DFT results

Task: estimate the B3LYP-D4/C-PCM with no outer waters result for [Mn(C6H5O7)(OH)(H2O)4]2− in water (distorted octahedral, sextet, ligand bound by 1 carboxyl O, protonated at alcohol O; ligand, in any protonation state: citrate).
Answer: highest harmonic frequency 3818 cm⁻¹